First-principles data

Task: estimate the r2SCAN+rVV10 result for BaLa3Te4 [Cmmm].
Answer: plasma frequency 3.80 eV, rms Fermi velocity 5.89 ×10⁵ m/s, resistivity times mean free path 21.0 ×10⁻¹⁶ Ω m², lowest plasma frequency 3.69 eV, highest plasma frequency 3.86 eV and resistivity times mean free path along best axis 20.4 ×10⁻¹⁶ Ω m²

Task: estimate the r2SCAN result for Sr2CaBiO6 [R-3].
Answer: plasma frequency 1.24 eV, rms Fermi velocity 1.18 ×10⁵ m/s, resistivity times mean free path 40.5 ×10⁻¹⁶ Ω m², lowest plasma frequency 1.18 eV, highest plasma frequency 1.35 eV and resistivity times mean free path along best axis 36.1 ×10⁻¹⁶ Ω m²

Q: What does r2SCAN give for Ag3 Al1 Ga4 La2 [P-4m2, #115]?
A: The plasma frequency is 4.61 eV, the rms Fermi velocity is 6.58 ×10⁵ m/s, the resistivity times mean free path is 16.3 ×10⁻¹⁶ Ω m², the lowest plasma frequency is 3.53 eV, the highest plasma frequency is 5.06 eV and the resistivity times mean free path along best axis is 13.6 ×10⁻¹⁶ Ω m².

Q: What does r2SCAN give for Al1 Nb2 Pd1 [P4/mmm, #123]?
A: The plasma frequency is 6.07 eV, the rms Fermi velocity is 6.10 ×10⁵ m/s, the resistivity times mean free path is 8.74 ×10⁻¹⁶ Ω m², the lowest plasma frequency is 4.34 eV, the highest plasma frequency is 6.77 eV and the resistivity times mean free path along best axis is 7.17 ×10⁻¹⁶ Ω m².

Task: estimate the r2SCAN result for B4 La3 [Immm, #71].
Answer: plasma frequency 4.82 eV, rms Fermi velocity 5.74 ×10⁵ m/s, resistivity times mean free path 12.9 ×10⁻¹⁶ Ω m², lowest plasma frequency 2.26 eV, highest plasma frequency 7.42 eV and resistivity times mean free path along best axis 5.73 ×10⁻¹⁶ Ω m²

Task: estimate the r2SCAN result for Mn1 S6 Sc3 [R3, #146].
Answer: plasma frequency 1.19 eV, rms Fermi velocity 1.66 ×10⁵ m/s, resistivity times mean free path 59.6 ×10⁻¹⁶ Ω m², lowest plasma frequency 1.10 eV, highest plasma frequency 1.37 eV and resistivity times mean free path along best axis 46.1 ×10⁻¹⁶ Ω m²

Task: estimate the r2SCAN result for As1 B1 La1 Rh3 [Cmcm, #63].
Answer: plasma frequency 2.39 eV, rms Fermi velocity 3.11 ×10⁵ m/s, resistivity times mean free path 28.6 ×10⁻¹⁶ Ω m², lowest plasma frequency 2.31 eV, highest plasma frequency 2.44 eV and resistivity times mean free path along best axis 25.0 ×10⁻¹⁶ Ω m²

Q: What does r2SCAN give for Mg1 Ni8 Sn4 Sr1 [I422, #97]?
A: The plasma frequency is 3.15 eV, the rms Fermi velocity is 3.38 ×10⁵ m/s, the resistivity times mean free path is 18.2 ×10⁻¹⁶ Ω m², the lowest plasma frequency is 2.80 eV, the highest plasma frequency is 3.75 eV and the resistivity times mean free path along best axis is 13.1 ×10⁻¹⁶ Ω m².

Task: estimate the r2SCAN result for Nb1 Pt1 Rh1 Ta1 [Pmmm, #47].
Answer: plasma frequency 6.87 eV, rms Fermi velocity 6.62 ×10⁵ m/s, resistivity times mean free path 7.32 ×10⁻¹⁶ Ω m², lowest plasma frequency 6.68 eV, highest plasma frequency 7.10 eV and resistivity times mean free path along best axis 7.13 ×10⁻¹⁶ Ω m²

Task: estimate the r2SCAN result for Hf1 P1 Ti2 [Cmcm, #63].
Answer: plasma frequency 2.79 eV, rms Fermi velocity 2.64 ×10⁵ m/s, resistivity times mean free path 18.4 ×10⁻¹⁶ Ω m², lowest plasma frequency 2.14 eV, highest plasma frequency 3.69 eV and resistivity times mean free path along best axis 11.3 ×10⁻¹⁶ Ω m²

Q: What does r2SCAN+U+rVV10 give for Ag2 Cl6 Mn1 Tl1 [P1, #1]?
A: The plasma frequency is 0.59 eV, the rms Fermi velocity is 1.56 ×10⁵ m/s, the resistivity times mean free path is 237 ×10⁻¹⁶ Ω m², the lowest plasma frequency is 0.53 eV, the highest plasma frequency is 0.67 eV and the resistivity times mean free path along best axis is 194 ×10⁻¹⁶ Ω m².

Task: estimate the r2SCAN result for Au2 Ge1 Mg3 [P4/mmm, #123].
Answer: plasma frequency 8.56 eV, rms Fermi velocity 13.4 ×10⁵ m/s, resistivity times mean free path 9.40 ×10⁻¹⁶ Ω m², lowest plasma frequency 8.06 eV, highest plasma frequency 8.81 eV and resistivity times mean free path along best axis 8.95 ×10⁻¹⁶ Ω m²